At the PBE level, the (110) surface of GaAlN2 (P4/mmm) (10.4 Å film) shows an electron affinity (EA) of 3.57 eV. At the PBE level, the monoclinic Ge3SSeTe(010) surface (Cm, No. 8) (6.0 Å film) shows an electron affinity (EA) of 4.35 eV. According to PBEsol, the orthorhombic Ga2PAs(100) surface (Pmn21, No. 31) (7.9 Å film) has an electron affinity (EA) of 4.14 eV. At the TPSS level, the β-Li3Sb(110) surface (13.9 Å film) shows an electron affinity (EA) of 2.75 eV. In the lab, Li3Sb (hexagonal, P63/mmc) shows an electron affinity of 2.9 eV (n-type). According to PBEsol, the (10-10) surface of PbSn2SSe2 (P-3m1) (10.9 Å film) has an electron affinity (EA) of 4.40 eV. According to PBE, the (001) surface of anatase-type ZrO2 (I41/amd) (5.4 Å film) has an electron affinity (EA) of 2.36 eV. Experimentally, ZrO2 (phase not stated) has an electron affinity of 2.5 eV. At the PBE level, the (010) surface of Mg4SeTe3 (Cm) (4.5 Å film) shows an electron affinity (EA) of 3.08 eV. At the PBEsol level, the trigonal GaAl2Sb3(11-20) surface (P3m1, No. 156) (8.8 Å film) shows an electron affinity (EA) of 3.90 eV. At the LDA level, the monoclinic BaTeO3(001) surface (P21/m, No. 11) (13.5 Å film) shows an electron affinity (EA) of 2.69 eV. According to MS2, the trigonal Si2CGe(11-20) surface (P3m1, No. 156) (6.8 Å film) has an electron affinity (EA) of 4.31 eV. According to HSE06, the cubic Sr2FeH6(111) surface (Fm-3m, No. 225) (8.6 Å film) (remark: doubtful) has an electron affinity (EA) of 1.01 eV. At the LDA level, the (100) surface of InScO3 (C2/m) (23.0 Å film) shows an electron affinity (EA) of 4.53 eV. At the r²SCAN+SOC level, the (100) surface of Ag2S (P43212) (8.9 Å film) shows an electron affinity (EA) of 4.46 eV. Measurements on Ag2S (P21/c) find an electron affinity of 3.66 eV. According to HSE06, the trigonal Cd2HgSeTe2(11-20) surface (P3m1, No. 156) (9.0 Å film) has an electron affinity (EA) of 3.92 eV. According to optB88-vdW, the trigonal Al3PAs2(11-20) surface (P3m1, No. 156) (4.0 Å film) has an electron affinity (EA) of 3.89 eV. At the HSE06@PBE level, the monoclinic Ga2AsN(010) surface (Cm, No. 8) (5.3 Å film) shows an electron affinity (EA) of 3.87 eV. According to rVV10, a nanosheet of tetradymite-type Sb2SeTe2 (R-3m, No. 166) (3 layers) has an electron affinity (EA) of 4.73 eV. According to PBE+D3(BJ), the trigonal MgZnO2(11-20) surface (P3m1, No. 156) (9.9 Å film) has an electron affinity (EA) of 3.66 eV. At the PBE level, the (11-20) surface of GaInPSb (R3m) (4.2 Å film) shows an electron affinity (EA) of 3.62 eV. According to r²SCAN, the (11-20) surface of BaSnF6 (R-3) (11.4 Å film) has an electron affinity (EA) of 3.93 eV. At the HSE06@PBE level, the (11-20) surface of wurtzite CdTe (P63mc) (7.0 Å film) shows an electron affinity (EA) of 3.52 eV. Experiment gives CdTe (F-43m) an electron affinity of 4.28 eV (p-type). At the r²SCAN level, the (100) surface of HfZrTi2O8 (Imm2) (10.1 Å film) shows an electron affinity (EA) of 5.30 eV. At the PBE+D3(BJ) level, the (010) surface of Sb4SeTe5 (Cm) (4.2 Å film) shows an electron affinity (EA) of 3.35 eV. According to PBEsol, the (001) surface of TiO2(B) (C2/m) (6.3 Å film) has an electron affinity (EA) of 4.48 eV. As measured, TiO2 (rutile, P42/mnm) has an electron affinity of 4 eV.